r2SCAN predicts that wurtzite AlN (P63mc) (temperature: 500) has a highest principal lattice thermal conductivity (LTC) at 500 K from an r2SCAN phonon BTE calculation of 165.93 W/mK, an average lattice thermal conductivity κL at 500 K without isotope scattering (Boltzmann transport equation, r2SCAN) of 160.69 W/mK, a 4ph scattering rate Γ_4ph normalised by the total rate for heat-carrying modes at 500 K (BTE with r2SCAN force constants) of 4.0 %, a MFP below which phonons contribute 50% of κ_lat at 500 K (r²SCAN, BTE) of 95.8 nm, a κL along a at 500 K (BTE, r2SCAN) of 165.93 W/mK and a lattice thermal conductivity along the b axis at 500 K (BTE, r2SCAN) of 165.93 W/mK.